| Crystal | Symmetry | Method | Computed minimum direct gap minus fundamental gap with the modified Becke–Johnson potential [eV] |
|---|---|---|---|
| monoclinic magnesium tantalum nitride (Mg2TaN3) | C2/m, monoclinic | mBJ | 0.29 |
| tetragonal strontium titanium nitride (SrTiN2) | P4/nmm, tetragonal | mBJ | 0.00 |
| BaGa2GeS6 | P1 | mBJ | 0.05 |
| triclinic silver gold oxide (AgAu3O6) | P1, triclinic | mBJ | 0.22 |